Simulation summary

With HSE03, we obtain for ZrCd3 (111) in Pm-3m (15.0 Å film) (remark: doubtful: it includes the strain energy of another functional's geometry) a specific surface energy of 1.1 J m-2.

With HSE06, we obtain for neutral interstitial H (H_i) in ordered AgSn0.5Ge0.5Br3 in R3 (40-atom cell, from the pure elements) (remark: doubtful: it includes the strain energy of another functional's geometry) an energy of formation of 1.8 eV.

With HISS, we obtain for ordered W0.75Mo0.25STe in Cm an electron effective mass m* of 0.81 m₀.

Calculations on a neutral Ti vacancy in Zr3TiN4 in Cmmm (32-atom cell) with OFR2 yield a density of electronic states g(E) within roughly 0.4 eV on either side of the Fermi level of 0.321 states/eV per atom.

Calculations on a neutral As-on-Ga antisite defect (As_Ga) (site 2 of 3) in ordered In1.5Ga1.5N2As in P3m1 (36-atom cell, from the pure elements) with HSE06 (remark: doubtful: it includes the strain energy of another functional's geometry) yield an energy of formation of 2.4 eV.

Calculations on Mg2Ag3PdZn2 in Fmmm with PBEsol yield an atomic volume of 16 Å^3/atom.

With PBEsol, we obtain for Ca2MgRh2 in P4/mbm a K_0 of 67 GPa.

Calculations on Pb incorporated on the Ag sublattice (Pb_Ag) (next to 1 Ag, 1 In and 7 La) in La3Ag3In in P-1 (1 in 12) with HSE06 yield a density of electronic states g(E) within roughly 0.4 eV on either side of the Fermi level of 0.841 states/eV per atom.